Task: estimate the DFT-r2SCAN result for the Si-Si pair (Si on Cu's site) in Cu (Fm-3m) (108-site supercell, 2.72 Å apart, on lattice sites 2.53 Å apart, sharing 4 host neighbours) (remark: this method missed its lab check on indium's pairs in Cu and Ag).
Answer: pair binding energy (positive when binding is favorable) -0.221 eV

Task: estimate the rev-vdW-DF2 on r²SCAN+rVV10 geometries result for single Re atom on free-standing ML 1H-WS2 with one empty S column (remark: the same calculation in r2SCAN+rVV10 missed its lab check; a second code binds it more weakly).
Answer: adsorption energy at the most stable site, relative to the isolated atom (positive = bound) 4.23 eV and penetration transition-state energy vs. free atom -1.58 eV

Task: estimate the DFT-r2SCAN result for a pair of Al atoms, each substituting for Mo, in Mo (Im-3m) (108-site supercell, 5.23 Å apart, on lattice sites 5.23 Å apart, sharing 2 host neighbours) (remark: this method missed its lab check on indium's pairs in Cu and Ag; may not be converged with the k-mesh).
Answer: pair binding energy (positive when binding is favorable) 0.028 eV

Task: estimate the HSE06+rVV10 on r²SCAN+rVV10 geometries result for one Ga atom on free-standing graphene with a divacancy whose 4 rim atoms are replaced by O (remark: the same calculation in r2SCAN+rVV10 missed its lab check).
Answer: adsorption energy at the most stable site, relative to the isolated atom (positive = bound) 1.21 eV, penetration transition-state energy vs. free atom 0.61 eV, energy at the global minimum site vs. adatom on the pristine sheet -0.21 eV and ΔETS for passing through the sheet (ref. adatom on pristine sheet) 1.61 eV

Q: What does r²SCAN+rVV10 give for one Rh atom on a free-standing 1H-MoS2 sheet with an isolated Mo vacancy (remark: this method missed its lab check)?
A: The adsorption energy at the most stable site, relative to the isolated atom (positive = bound) is 9.26 eV, the penetration transition-state energy vs. free atom is -5.58 eV, the most favourable site energy per Rh atom relative to bulk Rh is -3.47 eV, the relative energy of the pass-through transition state (zero: Rh atom in its bulk) is 0.21 eV, the energy at the global minimum site vs. adatom on the pristine sheet is -6.28 eV and the ΔETS for passing through the sheet (ref. adatom on pristine sheet) is -2.60 eV.

Task: estimate the HSE06+rVV10 on r²SCAN+rVV10 geometries result for lone In adatom on a suspended h-BN sheet, one layer thick, with a tetravacancy of one N and its three neighbours, its 6 edge atoms each saturated with one H (remark: the same calculation in r2SCAN+rVV10 missed its lab check).
Answer: adsorption energy at the most stable site, relative to the isolated atom (positive = bound) 0.45 eV, penetration transition-state energy vs. free atom 1.27 eV, energy at the global minimum site vs. adatom on the pristine sheet -0.15 eV and ΔETS for passing through the sheet (ref. adatom on pristine sheet) 1.58 eV

Q: What does RPBE on r²SCAN+rVV10 geometries give for Sn adatom on free-standing 1H-MoSe2 monolayer with a MoSe_6 vacancy, one Mo removed with all six nearest Se (remark: the same calculation in r2SCAN+rVV10 missed its lab check; the empty opening is metastable)?
A: The adsorption energy at the most stable site, relative to the isolated atom (positive = bound) is 6.08 eV and the energy at the global minimum site vs. adatom on the pristine sheet is -5.49 eV.

Task: estimate the r²SCAN+rVV10 result for one Mg atom on free-standing monolayer 1T-SnS2 with one S vacancy in the upper face (remark: this method missed its lab check; a lower state that displaces an atom of the sheet isn't counted).
Answer: adsorption energy at the most stable site, relative to the isolated atom (positive = bound) 3.95 eV, most favourable site energy per Mg atom relative to bulk Mg -2.14 eV and energy at the global minimum site vs. adatom on the pristine sheet -1.61 eV

Task: estimate the rev-vdW-DF2 on r²SCAN+rVV10 geometries result for one strontium atom on a free-standing, defect-free graphene sheet (remark: the same calculation in r2SCAN+rVV10 missed its lab check; may not be converged).
Answer: adsorption energy at the most stable site, relative to the isolated atom (positive = bound) 0.93 eV and penetration transition-state energy vs. free atom 11.60 eV

Task: estimate the rev-vdW-DF2 on r²SCAN+rVV10 geometries result for one Ru atom on free-standing monolayer InSe with one Se vacancy in the upper face (remark: the same calculation in r2SCAN+rVV10 missed its lab check).
Answer: adsorption energy at the most stable site, relative to the isolated atom (positive = bound) 6.49 eV, penetration transition-state energy vs. free atom -2.21 eV, energy at the global minimum site vs. adatom on the pristine sheet -4.74 eV and ΔETS for passing through the sheet (ref. adatom on pristine sheet) -0.46 eV

Task: estimate the RPBE on r²SCAN+rVV10 geometries result for one Ru adatom on free-standing graphene with a H-saturated four-atom hole (one C and its three neighbours removed), one H per each of 6 edge atoms (remark: the same calculation in r2SCAN+rVV10 missed its lab check; a lower state that displaces an atom of the sheet isn't counted).
Answer: adsorption energy at the most stable site, relative to the isolated atom (positive = bound) 2.59 eV and energy at the global minimum site vs. adatom on the pristine sheet -1.67 eV

Q: What does r²SCAN+rVV10 give for single Pd atom on free-standing ML 1H-MoS2 with one empty S column (remark: this method missed its lab check)?
A: The adsorption energy at the most stable site, relative to the isolated atom (positive = bound) is 4.32 eV, the penetration transition-state energy vs. free atom is -0.49 eV, the most favourable site energy per Pd atom relative to bulk Pd is 0.12 eV, the relative energy of the pass-through transition state (zero: Pd atom in its bulk) is 3.95 eV, the energy at the global minimum site vs. adatom on the pristine sheet is -1.67 eV and the ΔETS for passing through the sheet (ref. adatom on pristine sheet) is 2.16 eV.